DFT results

the aqueous oxidation of the Ge-Si bond of Ge(SiH3)3-SiH3 (a cluster model of SiGe) by H2O2 with F⁻, 3 further explicit waters, etchant at 1 mol/L, its parts already together, multistep oxidation
functional: LC-ωPBE-D3(BJ)/SMD//B3LYP-D4
remark: this method missed its lab check
complexation free energy at 25 °C (reactant complex minus separated reactants): 19.6 kJ mol⁻¹
ΔG of TS1 for Si-F bond formation at 25 °C with respect to the separate reactants: 55.9 kJ mol⁻¹
Gibbs free energy of the intermediate (bond intact) relative to the separated reactants at 25 °C: 42.2 kJ mol⁻¹
Gibbs energy of the second transition state relative to the separated reactants (Ge-O forms, Si-O forms, Ge-Si breaks and O-O breaks, 25 °C): 125.5 kJ/mol
Gibbs free energy of the product complex relative to the separated reactants at 25 °C: -363.1 kJ mol⁻¹

HfF₄(100) with one added HfF₄ unit, reaction Hf* + F* + CH3OH(g) → Hf(OCH3)* + HF(g) at the added Hf atom (originally bonded to 6 F), 1.52 nm² slab cell
functional: rev-vdW-DF2//r²SCAN+rVV10
remark: not checked against measurements
reaction energy of the ligand uptake step: 0.17 eV